Calculated properties

the reaction Ru(dmbd)(CO)3* → Ru(CH3C(CH2)C(CH2)CH2)(CO)3* + H* on Al-terminated RuAl(100) precovered with 14.9 Al per nm² (1.61 nm² cell, dmbd: 2,3-dimethylbutadiene) was studied in rev-vdW-DF2 (remark: the barrier may be far too high, as the path may not begin at the reactant's lowest pose; the layer is metastable; DFT didn't follow the whole path), where its zero-point correction to the forward barrier equals -0.17 eV.